Simulation summary

| compound | space group | system | method | remark | result |
|---|---|---|---|---|---|
| YScTl₂Te₄ | P2/m, no. 10 | - | MS1 | doubtful | electron effective mass 0.68 m_0 |
| WSSe | Pm, no. 6 | [001] axis strained by +2.25%, remaining dimensions unchanged | r2SCAN+D3(BJ) | - | electron effective mass 0.48 m_0 |
| CoFeAs | P4/nmm, no. 129 | - | r2SCAN-L | - | net spin moment 0.73 μB per atom |
| Ti2Ir2Co2ZnAl | P-4m2 | - | SevenNet-0 (machine-learned potential) | - | lowest zone-centre optic mode frequency (negative when imaginary) 57.79 cm⁻¹ |